First-principles data

MgHgSeS (space group R3m) by r²SCAN+rVV10 -> magnetic moment per atom 0.0 μB/atom
CoNi (space group R-3m) by DFT (r2SCAN) -> crystal density 9.21 g/cm³, energy above the convex hull of competing phases 47 meV per atom, E_coh per atom 4.64 eV per atom, DOS(EF) 1.19 per eV per atom
LiCu3 (space group P63/mmc) by DFT (r2SCAN) -> shear modulus 39 GPa, tensile modulus 105 GPa
SrAu2Zn9 (space group I4_1/amd) by DFT (r2SCAN) -> E_f -0.3 eV per atom
CoPdSi (space group F-43m) by DFT-PBEsol -> bulk modulus 195 GPa
LiCuO2 (space group P21/m) by r²SCAN+U+rVV10 -> bulk modulus 82 GPa
Cs2NaBiBr6 (space group Fm-3m), (100) surface by r²SCAN+rVV10 -> specific surface energy 0.3 J/m2
Rh2TiTe6 (space group P-31m) by r²SCAN+D4 -> E_f -0.5 eV per atom